Computed values

Within transition-state theory on r²SCAN+rVV10 (no better than guessing on published processes), the initial uptake of bis(ethylbenzene)molybdenum with no inhibitor on bare Mo(110) versus bare a-Al2O3 (precursor at 10 Pa) (remark: this method missed its lab check on sticking probabilities; first steps on ideal surfaces, not a film's selectivity; one patch of a glass that a learned potential made; this approach missed its lab check on selectivity; uptake on Mo(110) may be too high; uptake on bare Al2O3 is rough) is found to have a base-10 logarithm of the ratio of the uptake rate on Mo(110) to that on bare Al2O3 at 350 °C of 6.3.